Simulation summary

We ran r2SCAN+D4 on hexagonal BiHg₃Te₄Br (space group P6₃mc) and found that its ρ_calc is 7.70 g cm⁻³ and its formation energy with respect to competing phases is 47 meV per atom.
We ran r2SCAN meta-GGA on tetragonal Ba₃LaCu₃O₈ (space group I4mm) and found that its ρ_calc is 6.25 g cm⁻³, its formation energy with respect to competing phases is 51 meV per atom, its E_coh is 5.05 eV atom⁻¹ and its electronic DOS g(EF) is 0.34 per eV per atom.
We ran r2SCAN meta-GGA on rhombohedral Ba₂YPaO₆ (space group R3̄) and found that its ρ_calc is 6.85 g cm⁻³, its formation energy with respect to competing phases is -59 meV per atom and its E_coh is 6.80 eV atom⁻¹.
When orthorhombic Na₂H(BH₄) (space group Pmc2₁) is calculated with DFT-LDA, the ρ_calc is 1.23 g cm⁻³.
When tetragonal Ca₅InSi₂ (space group I4/mcm) is calculated with r2SCAN meta-GGA, the ρ_calc is 2.66 g cm⁻³ and the E_coh is 3.32 eV atom⁻¹.
When RbIrCl6 (space group R-3m) is calculated with r2SCAN+rVV10, the ρ_calc is 3.92 g cm⁻³, the formation energy with respect to competing phases is 35 meV per atom and the E_coh is 3.09 eV atom⁻¹.
We ran DFT (PBE) on tetragonal NdRuSi₃ (space group I4mm) and found that its ρ_calc is 6.14 g cm⁻³, its formation energy with respect to competing phases is -6 meV per atom and its electronic DOS g(EF) is 0.36 per eV per atom.
We ran r2SCAN meta-GGA on cubic RuPb₂H₆ (space group Fm3̄m) and found that its ρ_calc is 8.20 g cm⁻³ and its E_coh is 2.79 eV atom⁻¹.